DFT results

Crystal & Symmetry & Theory & Remark & Heat of formation [eV per atom] \\
\hline
MoRu$_2$ & P$\bar{6}$m2, hexagonal & DFT-HSE06 & - & 0.08 \\
ordered Mg$_{0.5}$Zn$_{0.5}$Cu$_2$ & F$\bar{4}$3m, cubic & DFT-HSE06 & - & -0.07 \\
ordered GaP$_{0.5}$Sb$_{0.5}$ & Pmc2$_1$, orthorhombic & DFT-PBEsol & - & -0.21 \\
TaNi$_2$Ga & P4/mmm, tetragonal & vdW-DF-C09 & - & -0.32 \\
ordered CaHg$_{0.5}$Zn$_{1.5}$O$_3$ & P3m1, trigonal & DFT-PBEsol & - & -1.64 \\
ZrPtGa & P6$_3$/mmc, hexagonal & optB88-vdW & - & -0.92 \\
TaMo & C2/m, monoclinic & r²SCAN+SOC & doubtful: it includes the strain energy of another functional's geometry & -0.17 \\
BaAu$_2$AgZn$_2$ & P$\bar{3}$m1, trigonal & rSCAN & doubtful: it includes the strain energy of another functional's geometry & -0.43 \\